Q: What does DFT-r2SCAN give for hexagonal Y3Rh9Si2Sb3 in No. 189?
A: The permittivity at 633 nm (ε1) is 2.1 and the permittivity at 633 nm (ε2) is 19.

Task: estimate the DFT-r2SCAN result for MnFeAl in I4mm.
Answer: colour CIELAB (L*) 76, colour CIELAB (a*) 1, colour CIELAB (b*) 4 and colour CIELAB (C*) 4

Task: estimate the DFT-HSE06 result for rhombohedral BaMn2(PO4)2 in No. 148.
Answer: theoretical least direct gap 5.85 eV

Q: What does DFT-r2SCAN give for tetragonal Lu5Ir4Si10 in No. 127?
A: The states at the Fermi level per eV per atom of its element (Lu 5d) is 0.45, the states at the Fermi level per eV per atom of its element (Lu 4f) is 0.004, the states at the Fermi level per eV per atom of its element (Ir 5d) is 0.31 and the states at the Fermi level per eV per atom of its element (Si 3p) is 0.22.

Q: What does r2SCAN+U give for Rb2PuF5 in Pnma?
A: The energy above hull is 0.0 meV/atom and the density is 5.63 g/cm³.

Q: What does DFT-r2SCAN give for orthorhombic LaPt2Al5 in No. 71?
A: The electrons per atom (filled shells, La 5d) is 2.1, the band centre from the Fermi level (filled shells, La 5d) is -2.59 eV, the electrons per atom (filled shells, La 4f) is 0.2, the band centre from the Fermi level (filled shells, La 4f) is -1.65 eV, the electrons per atom (filled shells, Pt 5d) is 9.0 and the band centre from the Fermi level (filled shells, Pt 5d) is -4.61 eV.

Task: estimate the DFT-r2SCAN result for tetragonal RbGeF5 in No. 123.
Answer: mean electron mass 0.68 electron masses

Q: What does DFT-r2SCAN give for orthorhombic KAg2F3 in No. 36?
A: The electrons per atom (filled shells, K 3p) is 6.0, the band centre from the valence band top (filled shells, K 3p) is -11.75 eV, the electrons per atom (filled shells, Ag 4d) is 9.9, the band centre from the valence band top (filled shells, Ag 4d) is -1.58 eV, the electrons per atom (filled shells, F 2p) is 5.7 and the band centre from the valence band top (filled shells, F 2p) is -3.39 eV.

Q: What does DFT-r2SCAN give for orthorhombic Sc2HfRu3Si3 in No. 38?
A: The bulk modulus is 181 GPa.

Q: What does r2SCAN shifted to the HSE06 gap give for cubic Nd2Pd2O7 in No. 227 (remark: 4f levels left out)?
A: The refractive index at long wavelengths is 2.62, the electronic permittivity is 6.89, the refractive index at 589 nm is 2.86, the onset of direct absorption at 1 per μm is 2.85 eV, the theoretical onset above band gap is 0.64 eV and the onset of direct absorption at 10 per μm is 3.18 eV.

Q: What does DFT-r2SCAN give for rhombohedral Hf4MoC3N2 in No. 166?
A: The interband ε2 (3 eV) is 8.1 and the interband ε2 (5 eV) is 11.

Q: What does DFT-r2SCAN give for hexagonal Ba2Pd7Al12 in No. 174?
A: The nearest neighbours (Pd–Al) is 2.50 Å, the nearest neighbours (Ba–Al) is 3.30 Å and the nearest neighbours (Ba–Pd) is 3.34 Å.

Q: What does r2SCAN+rVV10 shifted to the HSE06 gap give for orthorhombic BaSrMgSbP in No. 36?
A: The refractive index at 589 nm (along a) is 3.11, the refractive index at 589 nm (along b) is 3.50 and the refractive index at 589 nm (along c) is 3.55.

Task: estimate the r2SCAN+rVV10 result for orthorhombic Pb2BiAuTe2S3 in No. 59.
Answer: mean Bader basin volume (Pb) 24.1 Å³, mean Bader basin volume (Bi) 22.5 Å³, mean Bader basin volume (Au) 24.8 Å³, mean Bader basin volume (Te) 31.9 Å³ and mean Bader basin volume (S) 26.4 Å³

Q: What does DFT-r2SCAN give for Ag3BiO3 in I41?
A: The bulk modulus is 63 GPa.

Q: What does DFT-r2SCAN give for cubic MgZn7 in No. 225?
A: The plasma frequency is 9.65 eV, the rms Fermi velocity is 13.5 ×10⁵ m/s and the resistivity times mean free path is 7.59 ×10⁻¹⁶ Ω m².